rev-vdW-DF2 gives CH3N(CH3)CH2C(CH3)O* → CH3CCH2N(CH3)CH3* + O* on the Al-terminated NiAl(100) surface a C-O distance in the transition state (breaking bond) of 2.14 Å, a magnitude of the transition state's imaginary frequency (rigid slab) of 341 cm-1, a net Bader charge on the adsorbate in the transition state of -2.10 e and a zero-point correction to the forward barrier of -0.07 eV.

rev-vdW-DF2 predicts that the formation of HCO* and OH* from HCOOH* on molybdenum (321) precovered with (CH3)3CN at an areal density of 3.0 × 10¹⁴ cm⁻² (simulation cell of 1.67 nm² in the surface plane) (remark: the layer has a lower arrangement that the search missed; counts from the reactant's rearranged layer; the top may be too high, as its layer is in a higher form than the reactant's; the search may have missed a lower arrangement of the layer) has a C-O distance in the transition state (breaking bond) of 1.77 Å, a magnitude of the transition state's imaginary frequency (rigid slab) of 359 cm-1, a net Bader charge on the adsorbate in the transition state of -1.18 e and a zero-point correction to the forward barrier of -0.05 eV.